Calculated properties

Ca6IrAg5 (Cmmm)
functional: DFT (r2SCAN)
mean atoms-in-molecules (AIM) charge on Ca: 1.33 e
mean atoms-in-molecules (AIM) charge on Ir: -2.13 e
mean atoms-in-molecules (AIM) charge on Ag: -1.16 e

GeMg₂Se₄ (I4̄2m)
functional: r2SCAN+rVV10
average electron effective mass: 0.79 mₑ